Calculated properties

formula & space group & theory & remark & net spin moment [μ_B/atom] \\
\hline
RhTiVO6 & No. 113 & r²SCAN & - & 0.00 \\
Ti4CuAu3 & No. 51 & r²SCAN & - & 0.00 \\
HfZrN & P3m1 & r²SCAN & - & 0.07 \\
Ba2YReO6 & No. 225 & r²SCAN & the magnetic order is undecided & 0.20 \\
Ti4MoB2HTe & No. 12 & r²SCAN & - & 0.00 \\
Pr3AsO6 & P21 & r²SCAN & 4f moments left out & 0.00 \\
ZnSn5(PO4)6 & No. 146 & r²SCAN & - & 0.00 \\
CoMnSnF6 & No. 146 & HSE & - & 0.22 \\
K2Ir3Sb3 & No. 193 & r2SCAN+rVV10 & - & 0.00 \\
Ni6Zn5As2 & No. 166 & r²SCAN & - & 0.00 \\
WB2S4 & No. 174 & r2SCAN+rVV10 & - & 0.00 \\
ordered CdTe0.75Se0.25 & No. 121 & r²SCAN & - & 0.00 \\
KLa4P3Te2 & No. 166 & HSE & - & 0.00 \\
AgBi11In20O48 & No. 5 & r2SCANh & the magnetic order is undecided & 0.03 \\
Ca7Cd4Sb4Te5 & No. 166 & r2SCAN+rVV10 & - & 0.00 \\
SrCa2O3 & Fddd & r²SCAN & - & 0.00 \\